{"compound": "the aqueous equilibrium [Mo(OH)4(H2O)2] + C2H2O4 ⇌ [Mo(C2O4)(OH)2(H2O)2] + 2 H2O", "system": "ligand, in any protonation state: oxalate", "method": "LC-ωPBE-D3(BJ)/SMD//B3LYP-D4 with no outer waters", "remark": "not checked against measurements, and ωB97M-V/SMD's mean absolute error on binding constants is 9.3 log units", "logarithmic equilibrium constant log K at 25 °C": 15.4}
{"compound": "amorphous multicomponent oxide with In, Ga and Zn cations in a mole ratio of 3:1:1", "system": "O atom (bonded to 1 In, 1 Ga and 1 Zn at 1.84 to 2.12 Å), defect-free, quenched sample 8", "method": "r2SCAN with semicore states", "remark": "such values missed their lab check; a learned potential made the glass", "oxygen-17 quadrupolar coupling C_Q [MHz]": -3.27}
{"compound": "reaction Zn(C2H5)2* → Zn(C2H5)* + C2H5* on Ir(111) precovered with 1.9 hfac per nm²", "system": "1.61 nm² cell, hfac: hexafluoroacetylacetonate", "method": "r2SCAN+rVV10//rev-vdW-DF2", "remark": "the same calculation in rev-vdW-DF2 missed its lab check on clean surfaces' barriers; the clean surface's cell may differ in width; further bonds break past the saddle", "E_TS(covered) − E_TS(clean), both relative to the gas phase [eV]": -0.14}
{"compound": "t-phase Hf0.5Zr0.5O2 (space group P42/nmc) with 6.25 cation% Mg and 12.5 cation% Ta", "system": "stress-free, one quasi-random Hf13Zr13Ta4Mg2O64 cell", "method": "r2SCAN+rVV10", "remark": "not checked against measurements; the tetragonal cell is distorted, and is tetragonal only on average", "⟨ε_∞⟩": 4.92}
{"compound": "AlN", "system": "N vacancy paired with Ca incorporated on the Al sublattice, charge +2", "method": "DFT-r2SCAN", "remark": "such values missed their lab check, which had only other elements", "ΔE_B(Al 2p) relative to the perfect crystal (initial state, mean of 2 atoms 2.8 Å from the defect centre) [eV]": 1.74, "initial-state chemical shift of the aluminum 2p binding energy for one atom 2.9 Å from the centre of the defect, referenced to the perfect lattice [eV]": 1.39, "ΔE_B(Al 2p) relative to the perfect crystal (initial state, mean of 2 atoms 3.3 Å from the defect centre) [eV]": 0.47}
{"compound": "wurtzite GaN with Sr on 4.17% of the cation sites and Zr on 4.17% of the cation sites", "system": "stress-free, one quasi-random Ga44Sr2Zr2N48 cell, uniform polarization reversal through the layered hexagonal structure", "method": "r2SCAN+rVV10", "transition-state volume per cation [Å³]": 23.09, "axial ratio c/a at the transition state": 1.405, "calculated energy gap (at the transition state) [eV]": 1.74}
{"compound": "the aqueous cleavage of the Zn-O bond of Zn(OH)(H2O)2-OGa(OH)2(H2O) (a cluster model of an oxide of In, Ga, Zn or Sn, such as IGZO or ITO) by HF", "system": "3 further explicit waters, etchant at 1 mol/L, a path on which the metal first binds the new group", "method": "ωB97M-V/SMD//B3LYP-D4", "remark": "this method missed its lab check; includes the metal's uptake of water; the metal may hold too few waters; forms with a further bridge, which can be much lower, were left out", "Gibbs free energy of association of the separated reactants into the reactant complex at 25 °C [kJ/mol]": -42.5, "ΔG‡(TS1) vs. separated reactants (Zn–F formation, 25 °C) [kJ/mol]": -18.9, "ΔG(INT) relative to isolated reactants (bond unbroken, new metal-bound group other than H₂O, T = 25 °C) [kJ/mol]": -40.2, "Gibbs free energy of TS2 (Zn–O bond cleavage) relative to the separated reactants at 25 °C [kJ/mol]": -12.0, "ΔG(separated reactants → product complex) at 25 °C [kJ/mol]": -32.9}
{"compound": "sapphire (Al2O3)", "system": "native O interstitial paired with Ge incorporated on the Al sublattice, charge 0, spin 1/2, about C1 symmetry, nucleus: Ge with 6 O at 1.83 to 2.03 Å, part of the defect, 2.77 Å from the atom with the most spin", "method": "PBEsol on HSE06 geometries", "remark": "this charge is never the stable one; the isotropic part lacks core polarization", "isotropic component of the germanium-73 hyperfine tensor [MHz]": 8.59, "⁷³Ge axial hyperfine parameter b (defined by A∥ = a + 2b) [MHz]": 0.18}
{"compound": "amorphous In-Ga-Zn oxide (In:Ga:Zn = 2:1:1)", "system": "In atom (with a share of the trapped electrons; neighbours O at 2.13, 2.15 and 2.16 Å; nearest metal Ga at 2.64 Å; 1.73 Å from the defect) at an O vacancy with one H 2.3 Å away (charge -1; as H on metal; the missing O was bonded to 1 In and 2 Ga; the metals nearest to the vacant site are Ga at 1.7 Å, In at 1.7 Å, Ga at 2.2 Å, Zn at 3.2 Å and In at 3.2 Å)", "method": "LAK ΔSCF on r2SCAN geometries", "remark": "not checked against measurements; a learned potential made the glass; it may ionize in a larger cell; metals trap two of the electrons, and in HSE06 such forms are almost never as stable as charge +1; without the cell's charged background, about 0.2 eV higher per unit of positive charge", "ΔE_B(In 3d) with respect to the pristine-film In average [eV]": -0.46}
{"compound": "clean GaN(10-10) slab", "system": "Si atom (bonded to 3 H and N) of intact adsorbed SiH3(NiPr2), coverage 1.01 per nm²", "method": "r2SCAN+rVV10", "remark": "at best metastable, as a reacted form is lower", "Si-H bond length (min) [Å]": 1.46, "longest Si–H bond length [Å]": 1.50, "bond distance R(Si–N) [Å]": 1.79, "Δz above the uppermost heavy atom of the adsorbate-free surface [Å]": 2.5}
{"compound": "RhCl(PF3)2* + Al* → Rh(PF3)2* + AlCl* on Rh(111) (11.4 Al/nm² precoverage)", "system": "1.57 nm² cell", "method": "harmonic transition-state theory on RPBE//rev-vdW-DF2", "remark": "the surface itself rearranges; the layer rearranges into a lower form than its reference; an adsorbed state may be short-lived; it may split as it lands; the layer has a lower arrangement that the search missed; the layer rearranges into a higher form than its reference, and a lower one may exist; the search may have missed a lower arrangement of the layer; no saddle, as the path falls straight to the products; may be too fast, as any rise to the separated fragments isn't counted", "200 °C forward rate constant per site at unit coverages, log10(k/s⁻¹)": 11.2, "300 °C forward rate constant per site at unit coverages, log10(k/s⁻¹)": 11.4, "400 °C forward rate constant per site at unit coverages, log10(k/s⁻¹)": 11.6}
{"compound": "amorphous multicomponent oxide with In, Ga and Zn cations in a mole ratio of 1:1:2", "system": "O atom (of those within 4 Å) whose 1s level changes most at an O vacancy (charge +2)", "method": "r2SCAN with a full core hole", "remark": "such values missed their lab check; a learned potential made the glass; some sites aren't minima in HSE06; most sites include a lasting rearrangement of the glass", "O K-edge onset shift relative to the same atom without the defect, averaged over the 3 sites bonded to 2 In and 2 Zn [eV]": 0.11, "O K-edge NEXAFS onset shift from the defect-free reference at the same atom, averaged over 3 sites with 1 In, 1 Ga and 1 Zn nearest neighbors [eV]": -0.51, "O K-edge NEXAFS onset shift from the defect-free reference at the same atom, averaged over 5 sites with 1 In, 1 Ga and 2 Zn nearest neighbors [eV]": -0.23, "shift in the centre of gravity of the O K-edge absorption with respect to the same atom in the absence of the defect, mean across 35 sites [eV]": -0.03, "shift in the center of gravity of the O K-edge absorption spectrum relative to the same atom in the defect-free structure, lowest value among 35 sites [eV]": -0.65, "shift in the center of gravity of the O K-edge absorption spectrum relative to the same atom in the defect-free structure, highest value among 35 sites [eV]": 0.57}
{"compound": "amorphous multicomponent oxide with In, Ga and Zn cations in a mole ratio of 4:2:3", "system": "H atom (neighbours Ga at 1.52 Å (which has 3 O); nearest O at 2.15 and 2.50 Å) at an O vacancy with one H 2.2 Å away (charge -1; as H on metal; the missing O was bonded to 2 In and 2 Ga; the metals nearest to the vacant site are In at 1.5 Å, Zn at 1.7 Å, In at 2.3 Å, Ga at 2.8 Å and Ga at 3.7 Å)", "method": "LAK on r2SCAN geometries", "remark": "such values missed their lab check, which had only other elements; a learned potential made the glass; metals trap two of the electrons, and in HSE06 such forms are almost never as stable as charge +1", "²H quadrupole coupling constant C_Q [MHz]": 0.090, "asymmetry η_Q of the quadrupole coupling tensor": 0.01}
{"compound": "diamond (C)", "system": "substitutional N dopant paired with a substitutional Al dopant, charge +1, spin 1/2, about Cs symmetry, nucleus: C with 4 C at 1.53 to 1.54 Å, 2.37 Å from the atom with the most spin, mean of 2 alike", "method": "PBEsol on HSE06 geometries", "remark": "probably depends on the cell's size", "¹³C isotropic hyperfine parameter a_iso [MHz]": 5.18, "anisotropic ¹³C HFC A_aniso (A∥ = A_iso + 2A_aniso) [MHz]": 3.26, "integrated spin magnetization in the atom's Voronoi volume [electrons]": 0.022}
{"compound": "amorphous indium zinc oxide (1:2 In:Zn) with one O replaced by Cl", "system": "at an O site originally bonded to Zn at 2.02 Å, Zn at 2.04 Å, In at 2.09 Å, In at 2.16 Å", "method": "HISS", "remark": "a learned potential made the glass; not checked against measurements; one site in one model", "Fermi level, counted upwards from the conduction band minimum, at which the ion takes two electrons and parts into a neutral O vacancy and a distant ion (charge +1) [eV]": -0.02}
{"compound": "monoclinic Ga2O3", "system": "As incorporated on the Ga sublattice, charge +1, spin 1/2, on the Ga site with 4 O at a mean 1.84 Å, about Cs symmetry, nucleus: As with 4 O at 1.77 to 1.92 Å, part of the defect and with the most spin", "method": "r2SCAN on HSE06 geometries", "remark": "this charge is never the stable one", "quadrupole coupling constant e²qQ/h of ⁷⁵As [MHz]": -42.5, "integrated spin magnetization in the atom's Voronoi volume [electrons]": 0.317}
{"compound": "gas-phase protolysis Ir(acac)(cod) + HCOOH → Ir(HCOO)(cod) + Hacac", "system": "Hacac: acetylacetone (enol), acac: acetylacetonate, cod: 1,5-cyclooctadiene", "method": "ωB97X-D3(BJ)", "d(Ir–O) of the new bond in the first product [Å]": 2.15, "Mayer bond order of the first product's new iridium–oxygen bond": 0.79, "net atomic charge of Ir in the first product by Hirshfeld partitioning [e]": 0.23, "r_H–O (new bond in product 2) [Å]": 1.01, "Mayer bond order of the new H-O bond in the second product": 0.86}
{"compound": "pre-reaction complex of the gas-phase protolysis Zr(NH2)Cl3 + NH3 → Zr(NH2)2Cl2 + HCl", "system": "singlet", "method": "ωB97X-D3(BJ)", "H–Cl distance (bond formed in the reaction) [Å]": 3.09, "Mayer bond order (MBO) of the H–Cl bond created during the reaction": 0.00}
{"compound": "clean TiN(100) slab", "system": "O atom (bonded to C and Si, and to Ti of the surface; O-C 1.41 Å, O-Si 1.83 Å, O-surface Ti 2.07 Å; one of 2 alike) of intact adsorbed Si(nPr)(OMe)3, coverage 0.56 per nm²", "method": "RPBE ΔSCF on r2SCAN+rVV10 geometries", "remark": "not checked against measurements; the hole is probably overscreened in this small cell", "core-level O 1s binding-energy shift (relative to O bonded to C and Si in gaseous Si(nPr)(OMe)3, after adding the adsorbate-free surface's work function) [eV]": -2.43}
{"compound": "bare (110)-oriented tantalum surface", "system": "Si atom (in ClSi; bonded to Cl, and to 4 Ta of the surface) of reacted SiHCl3 (split into ClSi (on Ta), H (on Ta) and 2 × Cl (on Ta)), coverage 0.81 per nm²", "method": "PBEsol ΔSCF on r2SCAN+rVV10 geometries", "remark": "its lab check passed, but had no case like this; other products may be lower", "Si 2p3/2 BE (vs. E_F, one-point calibration to experiment) [eV]": 99.12}
{"compound": "α-cristobalite SiO2(101) with a surface NH2 density of 4.9 nm⁻²", "system": "Si atom (in Cl5Si2; bonded to 3 Cl and Si) of the adsorbed product of the step N-H* + Si2Cl6 → N-Si(SiCl3)Cl2* + HCl (SiCl3 = trichlorosilyl), coverage 0.61 per nm²", "method": "PBEsol ΔSCF on r2SCAN+rVV10 geometries", "remark": "its lab check passed, but had no case like this; one of several forms of this termination; the surface is metastable, as it has a lower form; the product may have lower forms", "Si 2p3/2 core ionization energy (relative to the vacuum level of the surface with no adsorbate, calibrated using one experimental peak) [eV]": 107.36, "Si 2p3/2 chemical shift referenced to the substrate's own Si 2p3/2 line [eV]": 0.56}
{"compound": "amorphous multicomponent oxide with In, Ga and Zn cations in a mole ratio of 5:1:6", "system": "O atom (bonded to 1 Ga and 2 Zn; 3.28 Å from the defect) at an O vacancy (charge 0; the missing O was bonded to 1 In and 3 Zn; nearest metals In at 1.8 Å, Zn at 1.9 Å, Zn at 2.1 Å, Zn at 2.7 Å and Zn at 3.7 Å)", "method": "LAK on r2SCAN geometries", "remark": "such values missed their lab check; a learned potential made the glass", "oxygen-17 quadrupolar coupling C_Q [MHz]": 4.65}
{"compound": "fluorinated bixbyite In2O3(111), with 3.4 F per nm²", "system": "reaction In(OH)3* → In vacancy + In(OH)3(g) at a top In atom (originally bonded to 3 O and 3 F), 1.78 nm² cell", "method": "RPBE//r2SCAN+rVV10", "remark": "not checked against measurements", "E_des(etch product) [eV]": 3.95}
{"compound": "hexagonal La2O3", "space_group": "No. 164", "system": "Ni incorporated on the La sublattice, net spin 2 μB at charge -1 and 1 μB at charge -2, in a metastable form at charge -2", "method": "DFT-HSE06", "remark": "it has rearranged away from the named sites; one vibration describes it poorly; the host also self-traps holes; from an extrapolated curve; such barriers missed their lab check, and real ones can be far lower", "classical hole-capture energy barrier from the crossing of the configuration-coordinate curves, initial charge -2 [eV]": 1.93}